{"compound": "amorphous HfO2 surface with an OH density of 6.7 nm⁻²", "system": "reaction O-H* + HfCp(NMe2)3 → O-Hf(C5H5)(NMe2)2* + HNMe2 (HfCp(NMe2)3 = (cyclopentadienyl)tris(dimethylamido)hafnium) at a full inhibitor layer of bis(dimethylamino)dimethylsilane (bound by SiMe2(NMe2)2 + H* → SiC4H12N* + C2H7N; 1.7 per nm²), 1.19 nm² cell", "method": "r2SCAN+rVV10", "remark": "one patch of a glass that a learned potential made", "Bader charge of the reacting Hf atom at the transition state [e]": 2.42, "Bader charge of the reacting N atom at the transition state [e]": -1.21}